Simulation summary

N-doped Janus 2H-MoSSe monolayer, N on the S sublattice, free-standing | r2SCAN+rVV10 (remark: such values missed their lab check) | (+1/0) charge transition level above the VBM: -0.02 eV | (+1/0) charge transition level below the CBM: 1.69 eV | (+1/0) charge transition level relative to the vacuum level: -5.90 eV | (0/−1) charge transition level above the VBM: 0.93 eV | (0/−1) charge transition level below the CBM: 0.74 eV | (0/-1) charge transition level relative to the vacuum level: -4.95 eV
Ga-Zn-O in the amorphous phase (Ga:Zn at. ratio 1:1), O atom (neighbours Ga at 1.83 Å (which has 4 O), Ga at 1.94 Å (4 O), Zn at 2.05 Å (4 O); 2.64 Å from the defect) at an O vacancy (charge +1; the missing O was bonded to 2 Ga and 1 Zn; nearest metals Ga at 1.6 Å, Ga at 1.8 Å, Zn at 2.5 Å, Ga at 3.0 Å and Zn at 3.3 Å) | HSE06 on r2SCAN geometries (remark: a learned potential made the glass; this form is never the stable one in HSE06) | s-projected atomic spin population (PAW sphere): 0.011 electrons | l = 1 projected spin population in the atom's PAW augmentation sphere: 0.114 electrons
amorphous form of Ga2O3, O atom (neighbours Ga at 1.91 Å (which has 4 O), Ga at 1.96 Å (4 O), Ga at 1.99 Å (4 O); 2.26 Å from the defect) at an O vacancy holding one H (charge 0; as H on metal; the missing O was bonded to 3 Ga; nearest metals Ga at 1.8 Å, Ga at 2.0 Å, Ga at 2.6 Å, Ga at 2.7 Å and Ga at 3.0 Å) | r2SCAN (remark: not checked against measurements; a learned potential made the glass; it may ionize in a larger cell; this form is never the stable one in HSE06) | ¹⁷O a_iso: -198 MHz | ¹⁷O hyperfine principal value (smallest in magnitude): -186 MHz | intermediate-magnitude ¹⁷O A-tensor principal component: -187 MHz | largest-magnitude principal value of the ¹⁷O hyperfine tensor: -222 MHz
gas-phase dissociative electron attachment e⁻ + SbH2(OEt) → SbH2⁻ + OEt | B2GP-PLYP-D3(BJ)//ωB97X-D3(BJ) (remark: not checked against measurements; a structure keeps a stray imaginary mode) | E_th (thermochemical, 0 K): 1.51 eV
Ta–Pt pair (neutral atoms, isolated), collision treated classically, repulsive wall only, lowest state found, as a function of relative translational energy | scalar-relativistic ωB97M-V (remark: not checked against measurements) | MTCS at 100 eV: 5.21 Å² | MTCS at 300 eV: 3.57 Å² | MTCS at 1000 eV: 2.17 Å² | MTCS at 3000 eV: 1.29 Å²
the gas-phase dissociation ZnMe(vinyl) → ZnMe + C2H3 | ωB97M-V//ωB97X-D3(BJ) (remark: not checked against measurements) | bond dissociation energy at 0 K: 3.50 eV
LaPtGe (space group I41md), r2SCAN-relaxed structure | HSE06 | ballistic conductance per unit area across the (001) plane: 0.262 ×10¹⁵ S/m² | ballistic conductance per unit area across the (100) plane: 0.328 ×10¹⁵ S/m² | ballistic conductance per unit area across the (110) plane: 0.378 ×10¹⁵ S/m² | ballistic conductance per unit area across the (101) plane: 0.332 ×10¹⁵ S/m² | ballistic conductance per unit area across the (111) plane: 0.377 ×10¹⁵ S/m²
titanium nitride (space group Fm-3m), freestanding 0.21 nm thick membrane with (100) surface orientation, made, 1 ML, T = 300 K, I ∥ [001] | PBEsol on rescaled r2SCAN geometries (remark: not checked against measurements) | G_ball/W (ΔE_F = -0.2 eV): 2.98 G₀/nm | G_ball/W (ΔE_F = -0.1 eV): 3.30 G₀/nm | G_ball/W (ΔE_F = +0.1 eV): 3.74 G₀/nm | G_ball/W (ΔE_F = +0.2 eV): 4.36 G₀/nm
the gas-phase ligand exchange Rh(CH2CHCH2)3 + Si2H6 → RhH(CH2CHCH2)2 + CH2CHCH2SiH2SiH3 | PW6B95-D3(BJ)//ωB97X-D3(BJ) (remark: not checked against measurements; part of the path wasn't followed, so the barrier may be higher) | 298 K activation enthalpy for the singlet channel measured from the separated-reactant asymptote: 95.0 kJ/mol
dissociative attachment process e + CoI(CO)2 → I⁻ + Co(CO)2 in the gas phase | B2GP-PLYP-D3(BJ)//ωB97X-D3(BJ) (remark: not checked against measurements; the double hybrid and the other functionals disagree; spin-contaminated) | E_th (thermochemical, 0 K): -1.02 eV
platinum (space group Fm-3m), Nb_Pt at the (111) intrinsic stacking fault | r2SCAN (remark: not checked against measurements) | E_seg at the site nearest the fault plane, negative for binding: -0.088 eV
gas-phase reaction HfCl3(NHEt) → HfHCl3 + HN=CHMe | ωB97M(2)//PBE0-D3(BJ) (remark: not checked against measurements) | molar enthalpy of reaction, Δ_rH_m, at 298 K: 223.6 kJ/mol